Computed values

Task: estimate the B3LYP-D4/C-PCM result for the aqueous cleavage of the Ge-Si bond of GeH(SiH3)(OH)-SiH3 (a cluster model of SiGe) by OH⁻ with N(CH3)4⁺ (3 further explicit waters, etchant at 1 mol/L, its parts already together, direct path with no adduct) (remark: this method missed its lab check; ωB97M-V's barriers for Ge and SiGe are far above those from measured etch rates).
Answer: Gibbs energy change at 25 °C on going from the structure at the foot of the ωB97M-V barrier to the one at its top 86.6 kJ mol⁻¹

Task: estimate the r2SCAN+rVV10 result for the band of the O-H stretch of weakly hydrogen-bonded OH bonded to Si (the lower in wavenumber of 2 such; 2 modes per cell) at the reacting site before the step O-H* + SiMe3(NEt2) → O-SiMe2(NEt2)* + CH4 on α-cristobalite SiO2(101) with 4.9 single silanols per nm² (1.6 nm² cell) (remark: such values missed their lab check in r2SCAN+rVV10).
Answer: intensity-weighted mean harmonic frequency 3697 cm-1 and harmonic wavenumber after deuteration (H → D) 2693 cm-1

Task: estimate the HSE06 result for Zn incorporated on the Y sublattice in cubic Y2O3 [Ia-3, No. 206] (charge +2, spin 3/2, on the Y site with 6 O at a mean 2.28 Å, about C3 symmetry, nucleus: O with 4 Y at 2.24 to 2.35 Å, 2.73 Å from the atom with the most spin, mean of 3 alike) (remark: a lower, rearranged state exists; the ground state is unsure).
Answer: net p-electron spin within the atom's projector augmented-wave sphere 0.071 electrons

Q: What does LAK on r2SCAN geometries give for an O atom (bonded to 2 In and 2 Ga at 1.95 to 2.25 Å) in amorphous In-Ga-O with In:Ga = 1:2 (sample 6, generated by quenching, no defect introduced) (remark: such values missed their lab check; a learned potential made the glass)?
A: The oxygen-17 quadrupolar coupling C_Q is 2.59 MHz.

Task: estimate the HSE06 ΔSCF on r2SCAN geometries result for an In atom (with a share of the trapped electrons; neighbours O at 2.17, 2.27, 2.27 and 2.40 Å; H at 1.91 Å; nearest metal Ga at 2.82 Å; 1.77 Å from the defect) at an O vacancy holding one H (charge -1; as H on metal; the missing O was bonded to 1 In, 1 Ga and 1 Zn; nearest metals In at 1.8 Å, Zn at 2.1 Å, Ga at 2.3 Å, In at 3.2 Å and In at 3.3 Å) in amorphous In-Ga-Zn oxide (In:Ga:Zn = 2:3:1) (remark: not checked against measurements; a learned potential made the glass; it may ionize in a larger cell; metals trap two of the electrons, and in HSE06 such forms are almost never as stable as charge +1; includes a lasting rearrangement of the glass; without the cell's charged background, about 0.2 eV higher per unit of positive charge).
Answer: ΔBE(In 3d) relative to the In mean in the defect-free film -0.06 eV

Task: estimate the PW6B95-D3(BJ)//ωB97X-D3(BJ) result for the encounter complex in the gas-phase protolytic reaction of In(OH)2Cl with H2O yielding In(OH)3 and HCl (singlet state) (remark: not checked against measurements).
Answer: relative enthalpy at 298 K (vs. separated reactants) -67.4 kJ mol⁻¹

Task: estimate the binary-encounter-Bethe (BEB) theory on G0W0 levels//ωB97X-D3(BJ) result for gaseous RuCpCl(CO)2 (name: dicarbonylchloro(cyclopentadienyl)ruthenium) (remark: not checked against measurements).
Answer: ⟨σ_ion v⟩ for Maxwellian electrons at kT_e = 2 eV 1e-15 m³/s, ⟨σ_ion v⟩ for Maxwellian electrons at kT_e = 3 eV 6.9e-15 m³/s, ⟨σ_ion v⟩ for Maxwellian electrons at kT_e = 5 eV 4e-14 m³/s and ⟨σ_ion v⟩ for Maxwellian electrons at kT_e = 10 eV 1.9e-13 m³/s

Q: What does r2SCAN molecular dynamics give for the recoil ejection of Ga(OH) from the surface of GaAs(110) with every top-layer Ga capped by one OH group and every top-layer As capped by one H (one run with Ga(OH) recoiling as a unit at an initial 6.641 eV along the outward normal, bound to the surface by 3 Ga–As bonds, its Ga starting 1.94 Å below the uppermost atom, 1.35 nm² supercell at 0 K) (remark: may be off, as the trajectory didn't conserve energy well)?
A: The out-of-plane translational kinetic energy of the Ga(OH) group at time 167.8 fs is 0.30 eV and the out-of-plane translational kinetic energy of the Ga(OH) group at time 232.3 fs is 0.26 eV.

Task: estimate the PBEsol result for the band of the rock of CH3 bonded to N (mixed with the antisymmetric N-C stretch of CH3 bonded to N; the 3rd highest in wavenumber of 4 such; one mode per cell) at the reacting site after the step SiMe3(NMe2) → SiMe3* + NMe2* on clean h-La2O3(0001) surface (1.2 nm² per periodic cell) (remark: not checked against measurements; the product may have lower forms; rough, from few k-points).
Answer: in-plane IR intensity per cell (x + y) 13 km/mol

Q: What does harmonic transition-state theory on RPBE//rev-vdW-DF2 give for the reaction Ti(N(CH3)2)4* → Ti(CH3NCH2)(N(CH3)2)3* + H* on Si-terminated C54-TiSi2(111) precovered with 8.8 Si per nm² (slab cell with a surface area of 1.82 nm²) (remark: the search may have missed a lower arrangement of the layer; may be too fast, as any rise to the separated fragments isn't counted; the reactant is unbound in this method, so this means little)?
A: The log10 of the forward rate constant in s⁻¹ at 200 °C is 1.0, the log10 of the forward rate constant in s⁻¹ at 300 °C is 3.1 and the log10 of the forward rate constant in s⁻¹ at 400 °C is 4.6.

Task: estimate the r2SCAN result for an O atom (bonded to 4 In; 2.73 Å from the defect) at an O vacancy holding one H (charge +1; as H on metal; the missing O was bonded to 4 In; nearest metals In at 1.9 Å, In at 2.2 Å, In at 2.2 Å, In at 2.7 Å and In at 3.4 Å) in amorphous In2O3 (remark: not checked against measurements; a learned potential made the glass; without the cell's charged background, about 0.2 eV higher per unit of positive charge; with the core hole its sign may differ).
Answer: initial-state O 1s core-level binding energy shift relative to the O average in the defect-free film 0.65 eV and initial-state oxygen 1s core-electron binding energy minus that of the same atom without the defect 0.11 eV

Q: What does PBEsol ΔSCF on r2SCAN geometries give for a Si atom (bonded to 3 O at 1.64 to 1.70 Å and 1 N at 1.74 Å; bonded to the added N; 3.0 Å into the amorphous SiO2 from the electrode's outer plane) at N on O's site (1.5 Å outside the electrode's outer plane) in a stack of amorphous SiO2 capacitor with Mo(110) electrodes and 1.8 excess O atoms per nm² (remark: atoms' shifts narrowly missed their lab check; one small model of the interface; the stack has a lower, rebuilt form; the frozen core made Si's shifts 12% too large in test molecules)?
A: The Si 2p chemical shift relative to the same atom in the absence of the defect is -0.32 eV, the initial-state contribution to the Si 2p core-level shift relative to the same atom without the defect is -0.04 eV and the ΔEB^final(Si 2p), screening term only, vs. the same atom without the defect is -0.28 eV.

Q: What does HSE06 (partly with r2SCAN force constants) + T-matrix give for O incorporated on the P sublattice in cubic BP (q = +1) (remark: not checked against measurements)?
A: The lowest resonant phonon-scattering frequency, sharp or broad, from the scattering phase shifts is 11 THz.

Q: What does PBE0-D3(BJ) on r2SCAN+rVV10 geometries give for the reaction Si-O + H2S → Si-SH + H-O of one molecule with one Si-O bond in fluorosilicate glass (SiOF) with 7% F (modelled as Si36F8O68) (at one 1.62 Å bond picked as typical, with the attacked Si bonded to 4 O, and the leaving O to 2 Si at an angle of 142° to the bond) (remark: the same calculation in r2SCAN+rVV10 missed its lab check on reaction energies; the glass is a bond-switching model)?
A: The ΔE_rxn (vs. free molecule + empty glass, negative = favourable) is 1.39 eV.

Q: What does RPBE ΔSCF on r2SCAN+rVV10 geometries give for a C atom (in C5H12AlO; bonded to 3 H and C, and to Ta of the surface) of reacted AlMe2(OiPr) (split into C5H12AlO (on Ta) and H (on Ta)) on clean Ta(110) surface (surface coverage 0.81 nm⁻²) (remark: its lab check passed, but had no case like this; other products may be lower)?
A: The C 1s binding energy (referenced to the Fermi level, calibrated to one measured line) is 284.70 eV.

Q: What does HSE06 on r2SCAN geometries give for an O atom (bonded to 2 In and 2 Zn; 3.50 Å from the defect) at an O vacancy (charge +2; the missing O was bonded to 1 In and 3 Zn; nearest metals Zn at 1.9 Å, Zn at 2.3 Å, In at 2.3 Å, Zn at 2.6 Å and Zn at 2.9 Å) in amorphous In-Zn-O with In:Zn = 1:2 (remark: such values missed their lab check; a learned potential made the glass)?
A: The oxygen-17 quadrupolar coupling C_Q is -1.63 MHz.

Task: estimate the ωB97X-D3(BJ) result for the transition state of the gas-phase protolysis SiH2(CH3)(N(CH3)2) + H2 → SiH3N(CH3)2 + CH4 (singlet reaction channel).
Answer: r(Si–C) for the bond being broken 2.16 Å, order of the breaking silicon-carbon bond from Mayer analysis 0.59, interatomic distance of the H–H bond undergoing cleavage 1.10 Å, Mayer bond order of the scissile H–H bond 0.35, length of the developing silicon–hydrogen bond 1.72 Å and Mayer bond order of the forming Si-H bond 0.43

Q: What does RPBE//rev-vdW-DF2 give for the fragmentation of surface-bound Mo(NH)(PF3) into surface-bound Mo(PF3) and NH on the (001) face of beta-Mo2N terminated by molybdenum and nitrogen (remark: this method puts whole depositions too far uphill)?
A: The ΔEr (each adsorbed species calculated separately) is 0.24 eV.

Q: What does transition-state theory on ωB97M-V//r2SCAN+rVV10 give for the reaction NH3(g) + C2H5* → NH2* + C2H6(g) (exchange with a surface group; the molecule's H atom bonds to the surface group's C atom, and the rest of the molecule stays on the surface) at a surface Ga atom on otherwise H-covered GaN(0001) (H on three top atoms in four, a neighbouring Ga bears H, 1.05 nm² cell) (remark: not checked against measurements; the barrier may be largely the molecule's release from another site)?
A: The log10 of the number of barrier crossings per second per free site from the gas at 1 Torr, 700 °C is 3.2, the log10 of the number of barrier crossings per second per free site from the gas at 1 Torr, 900 °C is 3.1, the log10 of the number of barrier crossings per second per free site from the gas at 1 Torr, 1100 °C is 3.0, the log k (base 10, s⁻¹) referenced to the adsorbed state, T = 700 °C is 4.2, the log k (base 10, s⁻¹) referenced to the adsorbed state, T = 900 °C is 5.6 and the log k (base 10, s⁻¹) referenced to the adsorbed state, T = 1100 °C is 6.7.

Task: estimate the LAK ΔSCF on r2SCAN geometries result for a Ga atom (with a share of the trapped electrons; neighbours O at 1.96, 2.04, 2.07 and 2.17 Å; nearest metal Ga at 2.87 Å; 1.81 Å from the defect) at an O vacancy holding one H (charge -1; as H on metal; the missing O was bonded to 1 In and 2 Ga; nearest metals In at 1.8 Å, Ga at 1.8 Å, Ga at 2.4 Å, Ga at 3.2 Å and Ga at 3.3 Å) in a-InGaZnO (In:Ga:Zn = 1:4:1) (remark: not checked against measurements; a learned potential made the glass; metals trap two of the electrons, and in HSE06 such forms are almost never as stable as charge +1; without the cell's charged background, about 0.2 eV higher per unit of positive charge).
Answer: ΔBE(Ga 2p) relative to the Ga mean in the defect-free film -0.40 eV

Q: What does HSE06 on r2SCAN+rVV10 geometries give for h-BN-like ZnO with 2.08% Zr and 2.08% compensating vacancies on the cation sublattice, constrained to be planar (no applied stress, one SQS realization with cell contents Zn46ZrO48) (remark: this method missed its lab check)?
A: The computed bandgap energy (counting any defect levels) is 2.7 eV.

Task: estimate the PBEsol on HSE06 geometries result for a Si antisite on the Hf site next to Ti incorporated on the Hf sublattice in zircon-type HfSiO4 (charge +1, spin 1/2, about C1 symmetry, nucleus: O with 2 Si at 1.65 to 1.72 Å, 2.68 Å from the atom with the most spin).
Answer: isotropic ¹⁷O hyperfine constant A_iso -2.60 MHz, anisotropic ¹⁷O hyperfine coupling constant b (A∥ = a + 2b) -8.24 MHz, oxygen-17 quadrupole coupling constant (QCC) -6.56 MHz and local spin population from Voronoi analysis 0.050 electrons

Task: estimate the HSE06 on r2SCAN geometries result for a Zn atom (with a share of the trapped electrons; neighbours O at 1.97, 1.98 and 2.12 Å; nearest metal Zn at 2.49 Å; 1.86 Å from the defect) at an O vacancy (charge 0; the missing O was bonded to 1 Ga and 3 Zn; nearest metals Zn at 1.4 Å, Zn at 1.8 Å, Zn at 1.9 Å, Ga at 3.0 Å and Zn at 3.4 Å) in amorphous Ga-Zn-O with Ga:Zn = 1:5 (remark: such values missed their lab check; a learned potential made the glass; includes a lasting rearrangement of the glass).
Answer: C_Q (e²qQ/h) of ⁶⁷Zn 18.6 MHz and EFG asymmetry parameter η 0.77

Task: estimate the PBEsol at r2SCAN's lattice result for Mg incorporated on the Al sublattice in alpha-Al2O3 [R-3c, No. 167] (charge state -1, C3 symmetry).
Answer: mean Mg–O distance (defect Mg to 3 O neighbours) 1.943 Å

Task: estimate the HSE06 result for B incorporated on the Si sublattice in N2 O1 Si2 [Cmc21, No. 36] (total spin moment of 2 μB in the +1 charge state and 1 μB in the 0 charge state) (remark: the carrier changes its orbital on the way; such barriers missed their lab check, and real ones can be far lower).
Answer: height of the crossing point above the initial-state minimum in the configuration coordinate diagram, hole capture at q = 0 0.12 eV

Q: What does TASK give for Si_Ga near the Si3N4/GaN polar-face interfaces (1.5 Å into the GaN from interface 2 (N-face (000-1) GaN against Si3N4), site bonded to 4 N) (remark: one site in one model; shallow levels aren't counted)?
A: The charge state stable throughout the band gap of GaN is 1 e.

Task: estimate the r2SCAN+rVV10 with HSE06 band edges result for Er incorporated on the Cd sublattice in greenockite (CdS) (using elemental reference phases for the atomic chemical potentials) (remark: the guest's 4f shell is frozen; not checked against measurements).
Answer: formation energy ΔEf with the Fermi level at the center of the bandgap -3.33 eV and preferred defect charge q with the electron chemical potential at mid-gap 1 e

Q: What does LDA + Kubo-Greenwood on PBEsol geometries give for randomly distributed substitutional Ag on Al sites in Al3 Sc1 [Pm-3m, No. 221] (5.8 defects per 100 lattice sites, i.e. 8% of the Al sublattice, static lattice, directionally averaged)?
A: The ρ_res is 33.5 μΩ cm and the ρ_res/c (c = defect concentration) is 5.8 μΩ cm per % of sites.

Q: What does r2SCAN give for an N(Si)2(Ga) dangling-bond defect near the interfaces of Si3N4 with the polar faces of Al0.25Ga0.75N (1.1 Å into the amorphous Si3N4 from interface 1, the metal face, (0001), of Al0.25Ga0.75N against Si3N4, total charge 0, reaction: N• + H2 → N-H + H) (remark: one path at one site in one model; not checked against measurements)?
A: The ΔE(∞), reactants and products each at infinite separation is 0.64 eV.

Q: What does optB88-vdW//rev-vdW-DF2 give for the reaction SiCl4* → SiCl3* + Cl* on Si-terminated PtSi(011) (axes b < a < c) precovered with 5.7 Cl per nm² (slab cell with a surface area of 1.58 nm²) (remark: the same calculation in rev-vdW-DF2 missed its lab check on clean surfaces' barriers; the surface itself rearranges; the barrier may be too high, as the path starts above the reactants' lowest state; the saddle has no imaginary mode on a rigid slab; the layer rearranges into a higher form than its reference, and a lower one may exist)?
A: The ETS − EIS, with the adsorbed reactant as initial state is 2.11 eV.

Q: What does HSE06 on r2SCAN geometries give for an O atom (bonded to 1 In, 2 Ga and 1 Zn; to 1 In and 2 Ga without the defect; 3.36 Å from the defect) at an O vacancy (charge +2; the missing O was bonded to 3 Ga; nearest metals Ga at 1.9 Å, Ga at 2.1 Å, Ga at 2.4 Å, Ga at 3.3 Å and Ga at 3.3 Å) in a-InGaZnO (In:Ga:Zn = 1:3:2) (remark: such values missed their lab check; a learned potential made the glass; includes a lasting rearrangement of the glass)?
A: The oxygen-17 quadrupolar coupling C_Q is 2.33 MHz.

Task: estimate the r2SCAN result for a Si_3≡C• defect near the interface of SiO2 on the polar faces of 4H-SiC (0.8 Å into the 4H-SiC from interface 2, the C face, (000-1), of 4H-SiC against SiO2, total charge 0, reaction: C-H + HCl → C-Cl + H2) (remark: one path at one site in one model; an end point may not be fully relaxed; the reactants have a lower arrangement; not checked against measurements).
Answer: E_rel of the initial state (ref. charge-neutral passivated site alone and free HCl) 0.46 eV